{"compound": "Rb2KYF6", "space_group": "Fm-3m", "method": "BEEF-vdW", "remark": "doubtful", "hole eff. mass (directional harmonic avg.) [mₑ]": 6.312}
{"compound": "orthorhombic C₂H₆Br₅SeTa", "space_group": "#36", "method": "r2SCAN+D3(BJ)", "hole eff. mass (directional harmonic avg.) [mₑ]": 2.362}
{"compound": "monoclinic potassium rubidium copper bromide (KRb₅Cu₂Br₄)", "space_group": "#12", "method": "r2SCAN+SOC", "remark": "doubtful", "hole eff. mass (directional harmonic avg.) [mₑ]": 2.377}
{"compound": "trigonal HfSn₂SSe₅", "space_group": "#156", "system": "uniaxial strain ε = +0.75% along [1-100]", "method": "rev-vdW-DF2", "hole eff. mass (directional harmonic avg.) [mₑ]": 0.538, "energy relative to the unstrained structure [meV atom⁻¹]": 0.420, "longitudinal stress in uniaxial tension (+) or compression (−) [GPa]": 0.739}
{"compound": "Ag2MgCl2Br2", "space_group": "Cmmm", "method": "vdW-DF2", "remark": "doubtful", "hole eff. mass (directional harmonic avg.) [mₑ]": 0.712}
{"compound": "trigonal sodium scandium selenide (NaScSe₂)", "space_group": "#156", "system": "cell parameters taken from CuScSe₂", "method": "r2SCAN meta-GGA", "hole eff. mass (directional harmonic avg.) [mₑ]": 0.852, "elastic constant C11 [GPa]": 124.3, "elastic constant C12 [GPa]": 76.33, "elastic constant C13 [GPa]": 93.73, "elastic constant C33 [GPa]": 130.7}
{"compound": "trigonal Sb₄TeSe₃I₄", "space_group": "#156", "method": "rVV10", "hole eff. mass (directional harmonic avg.) [mₑ]": 0.422, "shear modulus (VRH average) [GPa]": 12.54, "Young's modulus E in the Hill approximation [GPa]": 32.29, "elastic constant C11 [GPa]": 54.40, "elastic constant C12 [GPa]": 18.63}
{"compound": "tetragonal francium rubidium tantalum telluride (FrRb₂TaTe₄)", "space_group": "#121", "method": "r2SCAN meta-GGA", "hole eff. mass (directional harmonic avg.) [mₑ]": 0.915}